Simulation summary

Crystal; Space group; Method; Remark; Result
tetragonal CaMg₃₀CoO₃₂; No. 123; r²SCAN+U; -; "slope of Eg versus pressure -12.2 meV/GPa; computed slope of Eg versus the natural logarithm of volume 2.02 eV; bulk modulus 165 GPa"
SmNbO4; C2/c; DFT (r2SCAN); 4f levels left out; "slope of Eg versus pressure -14.9 meV/GPa; computed slope of Eg versus the natural logarithm of volume 2.00 eV; computed rate of change of the minimum vertical gap with the natural logarithm of volume -0.77 eV; bulk modulus 134 GPa"
orthorhombic AlOCl; No. 29; r²SCAN+rVV10; -; "slope of Eg versus pressure 38.4 meV/GPa; computed slope of Eg versus the natural logarithm of volume -0.82 eV; computed rate of change of the minimum vertical gap with the natural logarithm of volume -0.82 eV; bulk modulus 21.3 GPa"
rhombohedral Co₂FeSnO₆; No. 146; r²SCAN+U; -; "slope of Eg versus pressure -2.8 meV/GPa; computed slope of Eg versus the natural logarithm of volume 0.56 eV; computed rate of change of the minimum vertical gap with the natural logarithm of volume 1.14 eV; logarithmic volume derivative of the magnetic moment 0.47; bulk modulus 199 GPa"
MnV2TeO7; P-1; r²SCAN+U; -; "slope of Eg versus pressure -0.3 meV/GPa; computed slope of Eg versus the natural logarithm of volume 0.02 eV; computed rate of change of the minimum vertical gap with the natural logarithm of volume -0.18 eV; logarithmic volume derivative of the magnetic moment 0.04; bulk modulus 62.1 GPa"
spinel CdMn₂O₄; -; r²SCAN+U; -; "slope of Eg versus pressure -19.7 meV/GPa; computed slope of Eg versus the natural logarithm of volume 2.57 eV; computed rate of change of the minimum vertical gap with the natural logarithm of volume 2.55 eV; logarithmic volume derivative of the magnetic moment 0.21; bulk modulus 130 GPa"
orthorhombic C₁₀H₁₄N₄O₄S; No. 43; r²SCAN+rVV10; -; "slope of Eg versus pressure -67.6 meV/GPa; computed slope of Eg versus the natural logarithm of volume 1.29 eV; computed rate of change of the minimum vertical gap with the natural logarithm of volume 1.19 eV; bulk modulus 19.0 GPa"
cubic ZrTe₃O₈; No. 206; DFT (r2SCAN); -; "slope of Eg versus pressure -11.5 meV/GPa; computed slope of Eg versus the natural logarithm of volume 0.36 eV; computed rate of change of the minimum vertical gap with the natural logarithm of volume 0.36 eV; bulk modulus 31.5 GPa"
trigonal Rb₃V₃O₈; No. 164; r²SCAN+U; -; "slope of Eg versus pressure -15.6 meV/GPa; computed slope of Eg versus the natural logarithm of volume 0.89 eV; computed rate of change of the minimum vertical gap with the natural logarithm of volume 0.85 eV; logarithmic volume derivative of the magnetic moment 0.07; bulk modulus 56.9 GPa"
rhombohedral K₃(B₁₂H₁₂)I; No. 166; DFT (r2SCAN); -; "slope of Eg versus pressure 134 meV/GPa; computed slope of Eg versus the natural logarithm of volume -2.19 eV; computed rate of change of the minimum vertical gap with the natural logarithm of volume -2.42 eV; bulk modulus 16.3 GPa"
monoclinic La₃Y₁₃O₂₄; No. 5; DFT (r2SCAN); -; "slope of Eg versus pressure 15.6 meV/GPa; computed slope of Eg versus the natural logarithm of volume -2.21 eV; computed rate of change of the minimum vertical gap with the natural logarithm of volume -3.03 eV; bulk modulus 141 GPa"
triclinic Ba₃NbO₆; No. 1; DFT (r2SCAN); -; "slope of Eg versus pressure -5.5 meV/GPa; computed slope of Eg versus the natural logarithm of volume 0.45 eV; computed rate of change of the minimum vertical gap with the natural logarithm of volume -1.49 eV; logarithmic volume derivative of the magnetic moment 0.08; bulk modulus 81.8 GPa"
MgNi2O4; Cm; r²SCAN+U; -; "slope of Eg versus pressure -0.1 meV/GPa; computed slope of Eg versus the natural logarithm of volume 0.01 eV; computed rate of change of the minimum vertical gap with the natural logarithm of volume 0.83 eV; logarithmic volume derivative of the magnetic moment 0.66; bulk modulus 179 GPa"
orthorhombic Gd₃NbO₇; No. 62; DFT (r2SCAN); -; "slope of Eg versus pressure -4.6 meV/GPa; computed slope of Eg versus the natural logarithm of volume 0.58 eV; computed rate of change of the minimum vertical gap with the natural logarithm of volume 0.58 eV; logarithmic volume derivative of the magnetic moment 0.02; bulk modulus 128 GPa"
Cu(NH3)2Br; C2/c; r²SCAN+rVV10; -; "slope of Eg versus pressure -57.8 meV/GPa; computed slope of Eg versus the natural logarithm of volume 0.87 eV; computed rate of change of the minimum vertical gap with the natural logarithm of volume 0.78 eV; bulk modulus 15.1 GPa"
monoclinic Mn(SO₄)(OH)·2H₂O; No. 14; r²SCAN+U+rVV10; -; "slope of Eg versus pressure 67.2 meV/GPa; computed slope of Eg versus the natural logarithm of volume -3.17 eV; computed rate of change of the minimum vertical gap with the natural logarithm of volume -3.18 eV; logarithmic volume derivative of the magnetic moment 0.09; bulk modulus 47.2 GPa"